Calculated properties

At the HSE06@PBE level, the point defect N<sub>O</sub> (next to 1 Ge) in tetragonal Hf<sub>2</sub>GeSiO<sub>8</sub> [I-4, tetragonal] (6.25% N doping) (remark: doubtful) shows a calculated widest gap near the Fermi level of 2.909 eV.
According to MACE-MPA-0 (machine-learned potential), the (10-10) surface plane of trigonal MgSn<sub>2</sub>Br<sub>6</sub> [P-31m, trigonal] (12.3 Å slab) has a surface energy of 0.1 J/m².
According to mBJ, Bi substituting for Se in Zn4S3Se [Pmm2] (1 in 4) has a net spin moment of the cell of 1 μB and a largest spin moment on one atom of 0.477 μB.
According to HSEsol, cubic AlGa<sub>3</sub>P<sub>4</sub> [P-43m, cubic] (remark: doubtful: it includes the strain energy of another functional's geometry) has an energy of mixing from GaP and AlP in the F-43m structure of 2.486 meV/atom.
According to SevenNet-0 (machine-learned potential), Ta2Nb4CN2 [C2] has a shear modulus (Hill average) of 73.26 GPa, a Young's modulus (Hill average) of 201.7 GPa and a Poisson's ratio (Hill average) of 0.376.
According to PET-OMat-S (machine-learned potential), the (010) surface of Fe3Ni [Cmmm] (5.8 Å film) has a surface energy of 2.4 J/m².
According to DFT (PBE), the (001) surface of NaH [Fm-3m] (21.5 Å film) has an ionization potential of 4.2 eV.
According to PBE+D3, a 2D sheet of hexagonal In<sub>2</sub>SeS [P6<sub>3</sub>mc, hexagonal] (layer number N = 1) (remark: doubtful) has an ionization potential of 6.3 eV.
At the rev-vdW-DF2 level, the point defect Mo<sub>S</sub><sup>×</sup> in trigonal Mo<sub>2</sub>SSe<sub>2</sub>Te [P3m1, trigonal] (relative to the pure elements, supercell of 24 atoms) shows a formation energy of 5.3 eV.
Experiment gives SiO2 (amorphous) an ionisation energy of 9.4 eV. At the DFT (PBEsol) level, the (001) surface plane of rutile-type SiO<sub>2</sub> (5.4 Å slab) shows an ionization potential of 8.0 eV.
At the PBEsol+D3 level, the point defect V<sub>Bi</sub><sup>×</sup> in tetragonal Bi<sub>2</sub>O<sub>2</sub>Se [I4/mmm, tetragonal] (relative to the pure elements, supercell of 25 atoms) (remark: doubtful: it includes the strain energy of another functional's geometry) shows a formation energy of 5.3 eV.
According to DFT (r2SCAN), the point defect Co<sub>Pt</sub> in trigonal K<sub>2</sub>PtC<sub>2</sub> [P-3m1, trigonal] (1-in-6 replacement) (remark: doubtful) has a substitution energy of 2.4 eV.
According to DFT (PBEsol), the point defect Ti<sub>Hf</sub><sup>×</sup> in tetragonal HfTiO<sub>4</sub> [P-42<sub>1</sub>m, tetragonal] (cell size N<sub>atoms</sub> = 24) has a mean outward shift of the defect site's first shell of neighbours of -0.082 Å and a largest shift of a host atom of 0.110 Å.
At the DFT (r2SCAN) level, the point defect Zn<sub>Mg</sub> in trigonal Mg<sub>2</sub>VBr<sub>6</sub> [P-31m, trigonal] (1-in-6 replacement) (remark: doubtful: it includes the strain energy of another functional's geometry) shows a substitution energy of 2.3 eV.
According to rVV10, a 2D sheet of rhombohedral GeBi<sub>2</sub>Te<sub>4</sub> [R3m, rhombohedral] (layer number N = 1) (remark: doubtful) has an electron affinity of 4.9 eV.
According to LDA+U, CdCoC2O6 [R-3] has a largest spin moment on one atom of 2.636 μB.
According to DFT (PBE), a (0001) slab of Co (with a thickness of about 10 Å) has a density of states within about 0.2 eV of the Fermi level of 0.974 states/eV per atom, a spin polarisation near the Fermi level of -67.61 % and a largest spin moment on one atom of 1.755 μB.
According to SevenNet-0 (machine-learned potential), a 2D sheet of Fe<sub>2</sub>SeS (remark: doubtful: the cell and its end members may not have kept one structure) has an energy of mixing from FeS and FeSe as such sheets of -26.60 meV/atom.
At the r²SCAN+rVV10 level, a sheet of MnFeP2Te6 [R3] (2 layers) (remark: doubtful) shows a calculated band gap of 0.0 eV.
At the PBE0@PBE level, the point defect V<sub>O</sub><sup>×</sup> (site 3 of 3) in tetragonal Mg<sub>3</sub>ZnO<sub>4</sub> [P4/mmm, tetragonal] (32-atom simulation cell, +1.6% equibiaxial strain parallel to (001)) shows a calculated widest gap near the Fermi level of 3.561 eV and a calculated gap between filled and empty levels of 3.561 eV.
At the r²SCAN+rVV10 level, the point defect Cl<sub>Br</sub><sup>×</sup> in rhombohedral Na<sub>2</sub>ClBr [R-3m, rhombohedral] (relative to the pure elements, supercell of 28 atoms) shows a formation energy of -0.4 eV.
At the DFT (PBEsol) level, the (11-20) surface of TiClF [P63/mmc] (6.1 Å film) (remark: doubtful) shows a work function of 3.9 eV.
At the WC level, ScAl2GaO6 [R3] shows a hole mass (harmonic mean over directions) of 1.661 m_e.
According to SCAN, the point defect S<sub>Se</sub><sup>×</sup> (site 6 of 7) in trigonal W<sub>4</sub>SSe<sub>7</sub> [P3m1, trigonal] (relative to the pure elements, supercell of 36 atoms) (remark: doubtful: it includes the strain energy of another functional's geometry) has a formation energy of -0.6 eV.